Simulation summary

## ordered In₀.₈Ga₀.₂P (space group Imm2), (100) face, 8.2 Å film
PBEsol+D3(BJ) results
electron affinity: 4.04 eV

## stannic selenide (space group Fd3̄m), (001) face, 5.5 Å film
DFT (r2SCAN) results
electron affinity: 4.91 eV
expt.: SnSe2 (P-3m1): electron affinity = 5.18 eV (n-type)